Simulation summary

one-layer CuLaP2Se6 sheet adopting the CuInP2S6 structure, relaxed from a polar start, dipole pointing up by r²SCAN+rVV10 (remark: not checked against measurements; another form is lower than the polar one) → shortest La-Se distance (La with 6 neighbors) 3.00 Å, longest La-Se distance (La with 6 neighbors) 3.10 Å, shortest Cu-Se distance (Cu with 6 neighbors) 2.39 Å, longest Cu-Se distance (Cu with 6 neighbors) 3.57 Å